First-principles data

Crystal	Space group	System	Theory	Remark	Result
rock-salt lead(II) selenide	-	boron substitutional on lead (B_Pb), at the chemical-potential limit giving the lowest formation energy, Δμ(B) = -0.15 eV, Δμ(Pb) = -1.01 eV (elemental references)	r2SCAN+rVV10 with HSE06 band edges	not checked against measurements	formation energy (charge +1, Fermi level at VBM) 1.22 eV; defect formation energy at mid-gap 1.58 eV
GaAs (F-43m) with 6.25% of the Ga atoms replaced by Hg (1.4×10²¹ cm⁻³)	-	periodically repeated neutral dopants, lattice constants fixed at the undoped r2SCAN values, no SOC	r2SCAN	not checked against measurements	Fermi level depth below the valence band maximum (undoped host, rigid-band approximation, same hole concentration) 0.348 eV; DOS(EF) of the pristine host under equivalent rigid-band hole doping 6.4e+21 per eV per cm³
a-Si2N2O (1.7 NH2 nm⁻², 3.4 OH nm⁻², 3.4 NH nm⁻²)	-	etch step (*O)SiF3 + H2O(g) → *OH + SiF3(OH)(g) (H2O breaking the last Si-O back bond; once the site has reacted with 2 HF; the site also has a dative bond to *NH2), at the Si that loses its 1.77 Å bond, starting from F at 1.64, 1.64, 1.67 Å, N at 1.74 Å and O at 1.77 Å, 1.18 nm² surface cell	r2SCAN+rVV10	its edge-sharing tetrahedra may be unusually reactive; one patch of a glass that a learned potential made; one site of one small amorphous model; other bonds change too; the reference surface relaxed to a lower form; the surface is metastable, as it has a lower form	ZPE contribution to the overall reaction energy (reactants and products both separated) -0.01 eV
MgZnO2	Pmc2_1, orthorhombic	nickel substitutional on zinc (Ni_Zn), chemically ordered alloy	r2SCAN	-	unpaired-spin count for q = +1 3; unpaired-spin count for q = 0 2; local magnetic moment on the Ni atom in charge state +1, within its PAW sphere 1.95 μ_B; local magnetic moment on the Ni atom in charge state 0, within its PAW sphere 1.68 μ_B
Sb-doped MgZnO2 (Pmc2₁) with 3.12% of the Zn sites replaced by Sb (6.6×10²⁰ cm⁻³)	-	chemically ordered alloy, neutral supercell dopants, host r2SCAN lattice constants, m site symmetry, SOC neglected	r2SCAN	the same calculation in HSE06 missed its lab check; another form is close in energy, and other methods may prefer it	theoretical doped-minus-undoped band gap difference using the host-like band edges 0.241 eV
SiH3N(CH3)2 adsorption on the Ru/Si-terminated CsCl-type RuSi(110) surface bearing 7.2 Cl per nm²	-	A = 0.97 nm²	rev-vdW-DF2	this method missed its lab check on clean surfaces; the surface itself rearranges; the layer rearranges into a higher form than its reference, and a lower one may exist	Ead (negative = bound) -1.29 eV
a-InGaZnO4 (6.9 OH/nm²)	-	reaction O-H* + Sn(OMe)4 → O-Sn(OMe)3* + MeOH (first ligand exchange), simulation cell of area 1.16 nm²	transition-state theory on rev-vdW-DF2//r2SCAN+rVV10	r2SCAN+rVV10 missed its lab check on barriers; one patch of a glass that a learned potential made; the products lie above the transition state	log10 k for the surface reaction of the adsorbed reactant (k in s⁻¹, 100 °C) 6.5; log10 k for the surface reaction of the adsorbed reactant (k in s⁻¹, 200 °C) 7.5; log10 k for the surface reaction of the adsorbed reactant (k in s⁻¹, 300 °C) 8.1; log10 k for the surface reaction of the adsorbed reactant (k in s⁻¹, 400 °C) 8.5
zinc-blende silicon carbide	-	gold substitutional on silicon (Au_Si), 3C polytype, charge -1, spin 1, about C3v symmetry, nucleus: Si with 4 C at 1.85 to 1.90 Å, 3.09 Å from the atom with the most spin, mean of 6 alike	HSE06	the ground state is unsure	integrated spin magnetization in the atom's Voronoi volume 0.019 electrons; local s-channel spin population (PAW-sphere projection) -0.001 electrons; local p-channel spin population (PAW-sphere projection) -0.004 electrons; d contribution to the site's PAW-sphere spin magnetisation 0.010 electrons
Si-N bond scission by aqueous HF in Si(NH2)2(OH)-NHSiH3 (a model cluster for Si3N4)	-	explicit solvation by 6 further H2O, 1 mol dm⁻³ etchant, by an associative mechanism	ωB97M-V/C-PCM//B3LYP-D4	this method missed its lab check	ΔG(TS7) vs. separated reactants, Si–N bond breaking, T = 25 °C -11.3 kJ mol⁻¹; G_rel of the product complex (25 °C, reference: infinitely separated reactants) -63.2 kJ mol⁻¹
gas-phase protolysis Co(acac)2 + (CH3)3CNH2 → Co((CH3)3CNH)(acac) + Hacac	-	Hacac: acetylacetone (enol), acac: acetylacetonate	PBE0-D3(BJ)//ωB97X-D3(BJ)	the same calculation in ωB97M-V missed its lab check on transition metals' reaction enthalpies	ΔH of reaction at 298 K 141.6 kJ mol⁻¹
hexagonal lanthana	P-3m1, trigonal	manganese substitutional on lanthanum (Mn_La), charge +1, spin 3/2, about Cs symmetry, nucleus: La with 7 O at 2.32 to 2.71 Å, 3.36 Å from the atom with the most spin, mean of 3 alike	r2SCAN on HSE06 geometries	hardly checked against measurements for such a metal; this charge is never the stable one; the isotropic part lacks core polarization	¹³⁹La isotropic hyperfine coupling constant 16.0 MHz; anisotropic ¹³⁹La hyperfine coupling constant b (A∥ = a + 2b) 1.44 MHz
isolated Ni adatom on O-covered W(110) (0.5 ML O in threefold hollows, 2×1 structure)	-	unreacted with the surface	RPBE	the same calculation in r2SCAN+rVV10 missed its lab check	−E_ads, relative to the free atom (positive for stable adsorption) 3.42 eV
diffusion of the interstitial H along the coincidence interface of Al3Sc(111) with two sheets of graphene	-	matched at 3:16 surface cells, rotated by 30°, graphene strained by 1.8% and 1.8%	RPBE+D4	the same calculation in r2SCAN missed its lab check; an idealized interface	barrier height for diffusive migration along [10-1] 0.94 eV; barrier height for diffusive migration along [-12-1] 0.94 eV; minimum migration barrier over directions, relative to the bulk value 0.74 eV; migration barrier in the easiest direction minus the bulk's, plus the segregation energy -0.35 eV
bare m-HfO2(001) surface	-	surface O atom (bonded to 4 Hf; 2.7 Å below the adsorbate-free surface's top heavy atom) beside intact adsorbed MoF6, adsorbed at an areal density of 0.95/nm²	r2SCAN+rVV10	the surface is metastable, as it has a lower form; partly dissociated, with a bond stretched by over 18%; at best metastable, as a reacted form is lower; a bond of the surface opens	O-Hf bond length (min) 2.05 Å; length of the longest oxygen–hafnium bond 2.51 Å
amorphous gallium zinc oxide with an atomic Ga:Zn ratio of 1:1	-	Ga atom (bonded to 5 O; 3.26 Å from the defect) at an O vacancy holding one H (charge -1; as H on metal; the missing O was bonded to 1 Ga and 3 Zn; nearest metals Zn at 1.7 Å, Zn at 1.9 Å, Ga at 2.2 Å, Zn at 2.6 Å and Ga at 3.2 Å)	HSE06 on r2SCAN geometries	such values missed their lab check; a learned potential made the glass; metals trap two of the electrons	⁷¹Ga C_Q -14.8 MHz
otherwise H-terminated Si(001)-(2×1)	-	reaction InCl3(g) → InCl2* + Cl* (dissociative adsorption) at neighbouring atoms of two dimers in one row (bare Si and bare Si), surface supercell of 2.36 nm²	HSE06-D3(BJ)//r2SCAN+rVV10	not checked against measurements	product energy referenced to the separated reactants -3.45 eV
reaction between HCl and Sc(OH)2(NHScCl2(H2O))(H2O) in water yielding Sc(OH)2(NH2)(H2O) and ScCl3(H2O)	-	1 molar in pure water, molecules treated as undissociated, explicit solvent omitted	ωB97M-V/C-PCM//B3LYP-D4	checked against only a few measurements	ΔG at 25 °C -79.3 kJ mol⁻¹
AlMe2(OiPr) adsorbed on bare β-Si3N4(0001)	-	coverage 0.67 per nm², reacted: split into Al (on N), 2 × CH3 (on Si) and C3H7O (on Si), 2 Al-C and 1 Al-O bonds opened	ωB97M-V//r2SCAN+rVV10	not checked against measurements; counts from the monomer, though the vapour can be largely dimers; the surface is metastable, as it has a lower form; other products may be lower	reactive adsorption energy E_ads vs. gas-phase adsorbate (more negative = stronger binding) -8.16 eV
a Ge dangling bond (backed by two Ge and one O) near the interface of Al2O3 on Ge(001)	-	0.3 Å into the Ge from interface 2, the lower (001) face of Ge against Al2O3, total charge 0, reaction: Ge-H + H2O → Ge-OH + H2	r2SCAN	one path at one site in one model; not checked against measurements	forward activation energy 1.67 eV; reverse energy barrier 0.75 eV; reaction energy 0.92 eV
a free-standing (110) film of 6 cation layers cut from rutile (P42/mnm) SnO2	-	2×1 cell, bare, doped with 1 Ge for Sn per 43 Å² cell, dopants in the middle layers	one-shot HSE06 on r2SCAN+rVV10 orbitals and geometries	not checked against measurements; the k-mesh can miss a band edge	ionization energy of the surface with the higher vacuum level 8.68 eV; lower of the two faces' vacuum levels minus the valence band edge energy 8.61 eV; EEA on the high-vacuum-level side of the film 6.32 eV; electron affinity χ at the face with the lower vacuum level 6.25 eV; theoretical VBM–CBM gap (counting any surface states) 2.36 eV
1e⁻ reduction of aqueous [TiCl3(H2O)3]⁺	-	-	r2SCAN-D4/SMD//B3LYP-D4 with 12 explicit outer waters	the method's mean absolute error on like measurements is 0.30 V	standard reduction potential E° versus the standard hydrogen electrode -0.02 V
SiFI3 adsorbed on the Co/Si termination of CoSi2(110)	-	-	rev-vdW-DF2	-	adsorption-induced change in zero-point energy 0.01 eV; sum of net atomic Bader charges over the adsorbate 0.11 e; work function change upon adsorption at one adsorbate per 1.21 nm² -0.50 eV; highest unscaled harmonic adsorbate frequency ω_max 848 1/cm
amorphous In-Ga-Zn oxide (In:Ga:Zn = 1:3:6)	-	O atom (of a hydroxyl; neighbours Zn at 2.03 Å (which has 5 O), Zn at 2.19 Å (4 O), In at 2.28 Å (6 O); H at 0.982 Å; 0.98 Å from the defect) at an O vacancy holding two H (charge +2; as one H on metal and a hydroxyl; the missing O was bonded to 2 Ga and 1 Zn; nearest metals Ga at 1.8 Å, Ga at 1.9 Å, Zn at 2.6 Å, Zn at 3.2 Å and Ga at 3.4 Å)	LAK ΔSCF on r2SCAN geometries	a learned potential made the glass; without the cell's charged background, about 0.2 eV higher per unit of positive charge	O 1s core-level binding energy shift relative to the O average in the defect-free film 1.73 eV
amorphous GeSe2	-	one He atom, at one cell's lowest site, centred 3.35 Å from the nearest atom of the undisturbed glass, closest contact He to Se 3.37 Å, at rest	r2SCAN+rVV10	a learned potential made the glass	net Bader charge of the helium atom -0.02 e; maximum host-atom displacement 0.03 Å; E_strain (glass) 0.00 eV